Calculations on Al on Si's site next to a vacancy of C in 4H-SiC in P63mc (4H polytype, charge -2, spin 1/2, on the hexagonal site of Si and the quasi-cubic site of C, about Cs symmetry, nucleus: C with 4 Si at 1.85 to 1.91 Å, 3.73 Å from the atom with the most spin, mean of 2 alike) with PBEsol on HSE06 geometries yield an isotropic ¹³C hyperfine coupling a of 2.09 MHz, an axial ¹³C hyperfine coupling b (A∥ = a + 2b) of 1.13 MHz and a net spin on the atom (in its Voronoi cell) of 0.010 electrons.